1. I$\bar{4}$2d CuBS$_{2}$(101) on P2$_{1}$2$_{1}$2$_{1}$ ZnO$_{2}$H$_{2}$(001): r2SCAN+rVV10 with HSE06 band edges valence offset (film less substrate) 2.15 eV, conduction offset (film less substrate) -0.0318 eV
2. Ge0.9375Sn0.0625/GaAs on Ge(110): HSE06+SOC hole barrier from the first layer into the second 0.728 eV, theoretical first layer's gap 0.482 eV, theoretical second layer's gap 1.31 eV
3. MoSi/HfO$_{2}$ interface: r2SCAN with HSE06 band edges (remark: a learned potential made the glass; doubtful) hole barrier 3.83 eV
4. Pm-3m VIr3(100) on Pm-3m SrTiO3(110), fit 3: r2SCAN+rVV10 with HSE06 band edges (remark: this method failed a lab check: a barrier's change between two metals on one substrate) electron barrier 0.263 eV, hole barrier 3.07 eV
5. Pm$\bar{3}$m LuPd(100)/P$\bar{3}$1m CaSb$_{2}$O$_{6}$(10$\bar{1}$2) stack: r2SCAN+rVV10 with HSE06 band edges (remark: this method failed a lab check: a barrier's change between two metals on one substrate) electron barrier 0.0702 eV, hole barrier 4.73 eV
6. Mo/CdTe(110) metal-semiconductor junction: DFT-r2SCAN interface energy 1.49 J/m²
7. Im-3m Nb(100) on Fm-3m HfN(100): r2SCAN+rVV10 work of separation 4.71 J/m², shortest distance across 2.24 Å, contact potential 1.80 eV
8. P2$_{1}$/c La$_{2}$Si$_{2}$O$_{7}$(001) on P$\bar{3}$m1 La$_{2}$O$_{3}$(0001): r2SCAN+rVV10 with HSE06 band edges valence offset (film less substrate) -0.799 eV, conduction offset (film less substrate) 0.875 eV